| formula | symmetry | system | functional | remark | E_form [eV] |
|---|---|---|---|---|---|
| TaW5Mo2 | Pbam | neutral W vacancy (site 3 of 3), 32-atom cell, from the pure elements | DFT-r2SCAN | doubtful | 3.87 |